{"compound": "monoclinic NaMnF4", "space_group": "P21/c", "method": "r²SCAN+U", "shear modulus of elasticity [GPa]": 25.6, "Young's modulus [GPa]": 66.4, "transverse contraction ratio": 0.30, "theoretical density [g/cm^3]": 3.32, "bulk modulus [GPa]": 53.9, "Ranganathan–Ostoja-Starzewski anisotropy index": 2.3}
{"compound": "UMn2", "space_group": "Fd-3m", "method": "r2SCAN", "shear modulus of elasticity [GPa]": 65.9, "Young's modulus [GPa]": 150, "transverse contraction ratio": 0.13, "theoretical density [g/cm^3]": 11.8, "bulk modulus [GPa]": 68.1, "Ranganathan–Ostoja-Starzewski anisotropy index": 0.00, "experiment": "density 12.57 g/cm³ (C15)"}